1. AlTi4Si7 (space group I-4m2): DFT-r2SCAN resistivity–mean free path product along the worst axis 59.1 ×10⁻¹⁶ Ω m²